compound; space group; case; theory; remark; ionization energy [eV]
NaTbS2; R-3m; (10-14) surface; r2SCAN; 4f levels left out; 5.38